compound, case, theory, remark, quadrupole coupling C_Q of ⁶⁷Zn [MHz]
amorphous InGaZnO4 of low density (5.53 g/cm³), "Zn atom (bonded to 4 O; 3.42 Å from the defect) at an O vacancy holding one H (charge -1; as H on metal; the missing O was bonded to 1 In and 2 Ga; nearest metals Ga at 1.6 Å, In at 2.1 Å, Ga at 2.5 Å, Zn at 3.4 Å and In at 3.5 Å)", LAK on r2SCAN geometries, "such values missed their lab check; a learned potential made the glass; metals trap two of the electrons, and in HSE06 such forms are almost never as stable as charge +1; includes a lasting rearrangement of the glass", 14.7